## ordered CuGaTe0.5S1.5 (C2), temperature: 900, bands: hse06, doping: 19
Boltzmann transport at a constant relaxation time (r2SCAN's bands fitted to HSE06's, with spin-orbit coupling) results
thermoelectric power from the band structure alone for 10¹⁹ holes/cm³ at 900 K: 531 μV/K
m*_cond (10¹⁹ holes/cm³, 900 K): 1.03 mₑ
Nv*K* (p-type, 10¹⁹ cm⁻³, 900 K): 2.9
(S²σ)_max for hole doping (CRTA, τ = 10 fs, T = 900 K): 68.1 μW/(cm K²)
p-type PF_max (best axis, 900 K, τ = 10 fs): 76.2 μW/(cm K²)
p-type PF_best/PF_worst at 900 K and the optimal doping for the best axis: 1.3

## BiSc3S6 (P21/m), temperature: 900, bands: hse06, doping: 19
Boltzmann transport at a constant relaxation time (r2SCAN's bands fitted to HSE06's, with spin-orbit coupling) results
thermoelectric power from the band structure alone for 10¹⁹ holes/cm³ at 900 K: 472 μV/K
m*_cond (10¹⁹ holes/cm³, 900 K): 1.44 mₑ
Nv*K* (p-type, 10¹⁹ cm⁻³, 900 K): 0.9
(S²σ)_max for hole doping (CRTA, τ = 10 fs, T = 900 K): 19.3 μW/(cm K²)
p-type PF_max (best axis, 900 K, τ = 10 fs): 49.2 μW/(cm K²)
p-type PF_best/PF_worst at 900 K and the optimal doping for the best axis: 11.9